First-principles data

Calculations on ZrV2O7 in P63/mmc with r²SCAN+U yield a magnetization M of 0.0 Bohr magnetons per atom.